Task: estimate the ωB97X-D3(BJ) result for the gas-phase oxidative addition of H₂O to PtCl₂(CO) to form PtH(OH)Cl₂(CO).
Answer: Hirshfeld partial charge on the Pt atom of the first reactant 0.41 e, r(O-H) for the reacting bond of reactant 2 0.96 Å, Mayer bond order in reactant 2 of the O–H bond involved in the reaction 1.00 and net atomic charge of O in the second reactant from Hirshfeld analysis -0.33 e

Task: estimate the ωB97X-D3(BJ) result for the gas-phase oxidative addition of SiH₄ to PtCl₂(CO) to form PtH(SiH₃)Cl₂(CO).
Answer: Hirshfeld partial charge on the Pt atom of the first reactant 0.41 e, r(Si-H) for the reacting bond of reactant 2 1.48 Å, Mayer bond order in reactant 2 of the Si–H bond involved in the reaction 0.96 and net atomic charge of Si in the second reactant from Hirshfeld analysis 0.29 e

Task: estimate the ωB97X-D3(BJ) result for the gas-phase oxidative addition of SiH₂Cl₂ to PtCl₂(CO) to form Pt(SiH₂Cl)Cl₃(CO).
Answer: Hirshfeld partial charge on the Pt atom of the first reactant 0.41 e, r(Si-Cl) for the reacting bond of reactant 2 2.04 Å, Mayer bond order in reactant 2 of the Si–Cl bond involved in the reaction 1.18 and net atomic charge of Si in the second reactant from Hirshfeld analysis 0.35 e

Task: estimate the ωB97X-D3(BJ) result for the gas-phase oxidative addition Pt(CH2CHCH2)2 + NH3 → PtH(CH2CHCH2)2(NH2).
Answer: Hirshfeld partial charge on the Pt atom of the first reactant 0.27 e, r(N-H) for the reacting bond of reactant 2 1.01 Å, Mayer bond order in reactant 2 of the N–H bond involved in the reaction 1.00 and net atomic charge of N in the second reactant from Hirshfeld analysis -0.33 e

Task: estimate the ωB97X-D3(BJ) result for the gas-phase oxidative addition Pt(CH3)2(CO) + H2 → PtH2(CH3)2(CO).
Answer: Hirshfeld partial charge on the Pt atom of the first reactant 0.26 e, reactive hydrogen–hydrogen bond length in the second reactant 0.76 Å and Mayer bond order (MBO) of the second reactant's reacting H–H bond 1.00

Task: estimate the ωB97X-D3(BJ) result for the gas-phase oxidative addition of HI to Pt(CH₂CHCH₂)₂ to form PtH(CH₂CHCH₂)₂I.
Answer: Hirshfeld partial charge on the Pt atom of the first reactant 0.27 e, r(I-H) for the reacting bond of reactant 2 1.61 Å, Mayer bond order in reactant 2 of the I–H bond involved in the reaction 0.99 and net atomic charge of I in the second reactant from Hirshfeld analysis -0.06 e

Q: What does ωB97X-D3(BJ) give for the gas-phase oxidative addition of CH₄ to Pt(CH₃)₂ to form PtH(CH₃)₃?
A: The Hirshfeld partial charge on the Pt atom of the first reactant is 0.17 e, the r(C-H) for the reacting bond of reactant 2 is 1.10 Å, the Mayer bond order in reactant 2 of the C–H bond involved in the reaction is 1.00 and the net atomic charge of C in the second reactant from Hirshfeld analysis is -0.17 e.